{"formula": "Ag4CuIn3", "sg": "P3m1", "xc": "SevenNet-0 (machine-learned potential)", "Hill shear modulus [GPa]": 7.36, "E_Hill [GPa]": 21.21, "elastic modulus C11 [GPa]": 58.86, "elastic modulus C12 [GPa]": 53.00, "elastic modulus C13 [GPa]": 57.60, "elastic modulus C33 [GPa]": 103.8}
{"formula": "HfZrTiPd4As4", "sg": "Pm", "case": "Sc substituting for Zr, 1 in 4", "xc": "r²SCAN+D3(BJ)", "remark": "doubtful: it includes the strain energy of another functional's geometry", "substitutional energy [eV]": -0.3}
{"formula": "PdNb2Se6", "sg": "C2/m", "case": "V_{Se}^{0} (site 3 of 3), 27-atom simulation cell", "xc": "r²SCAN+rVV10", "mean radial shift ⟨Δr⟩ of the defect's first neighbours (negative if inward) [Å]": 0.154, "greatest distance moved by any host atom [Å]": 0.269}
{"formula": "SnGe8Si3", "sg": "P3m1", "case": "As substituting for Ge (site 1 of 8), 1 in 32", "xc": "MACE-MPA-0 (machine-learned potential)", "substitutional energy [eV]": 0.0}